DFT results

Co(tmeda)(C2H4)Cl adsorbed on Al/Co-terminated CoAl(110), tmeda: tetramethylethylenediamine
functional: rev-vdW-DF2
remark: a pose with a barely broken bond is lower; some starts fell apart, so it may be short-lived
r_max(C–N), adsorbate-internal bonds: 1.49 Å
Co–N bond distance in the adsorbate: 2.15 Å
Co–Cl bond distance in the adsorbate: 2.54 Å